When the transition state of the gas-phase protolysis Ta(NH2)2Cl3 + NH3 → Ta(NH2)3Cl2 + HCl (singlet path) is calculated with ωB97X-D3(BJ), the Ta-Cl distance (breaking bond) is 3.58 Å, the Ta-Cl Mayer bond order (breaking bond) is 0.14, the H-N distance (breaking bond) is 1.44 Å, the H-N Mayer bond order (breaking bond) is 0.28, the Ta-N distance (forming bond) is 2.09 Å and the Ta-N Mayer bond order (forming bond) is 0.88. When the bimolecular gas-phase exchange TaH<sub>2</sub>Cl<sub>3</sub> + SiH<sub>4</sub> → TaH<sub>3</sub>Cl<sub>2</sub> + SiH<sub>3</sub>Cl is calculated with ωB97X-D3(BJ), the Ta-Cl distance (reacting bond in the first reactant) is 2.28 Å, the Ta-Cl Mayer bond order (reacting bond in the first reactant) is 1.21, the Hirshfeld charge on the Ta in the first reactant is 0.57 e, the Si-H distance (reacting bond in the second reactant) is 1.48 Å, the Si-H Mayer bond order (reacting bond in the second reactant) is 0.96 and the Hirshfeld charge on the Si in the second reactant is 0.29 e. When the gas-phase reaction TaCl<sub>5</sub> + HBr → TaBrCl<sub>4</sub> + HCl is calculated with ωB97X-D3(BJ), the Ta-Cl distance (reacting bond in the first reactant) is 2.27 Å, the Ta-Cl Mayer bond order (reacting bond in the first reactant) is 1.22, the Hirshfeld charge on the Ta in the first reactant is 0.61 e, the H-Br distance (reacting bond in the second reactant) is 1.42 Å and the H-Br Mayer bond order (reacting bond in the second reactant) is 0.99. When the gas-phase ligand exchange TaH(CH3)3Cl + AlH3 → TaH2(CH3)3 + AlH2Cl is calculated with ωB97X-D3(BJ), the Ta-Cl distance (reacting bond in the first reactant) is 2.30 Å, the Ta-Cl Mayer bond order (reacting bond in the first reactant) is 1.09, the Hirshfeld charge on the Ta in the first reactant is 0.65 e, the Al-H distance (reacting bond in the second reactant) is 1.59 Å, the Al-H Mayer bond order (reacting bond in the second reactant) is 0.95 and the Hirshfeld charge on the Al in the second reactant is 0.49 e.